First-principles data

compound, space group, functional, result
PH5Cl4, Cm, r²SCAN+D4, magnetization M 0.0 μ_B/atom
K3GdF6, "P2_1/m, no. 11", r²SCAN+rVV10, enthalpy of formation -3.6 eV/atom
Na5BiS4, "Immm, no. 71", r²SCAN+rVV10, magnetization M 0.0 μ_B/atom
BaReO4, I41/a, DFT (r2SCAN), site magnetic moment (max.) 0.31 μB; J_s 0.00 T; min(E_non-FM) − E_FM -2 meV per magnetic atom